With DFT (r2SCAN), we obtain for CoPtGeSi [Pmn2_1, no. 31] a computed band gap of 0.00 eV.
Calculations on Cd2ZnS2Se [P3m1] with DFT-PBEsol yield a computed band gap of 0.61 eV.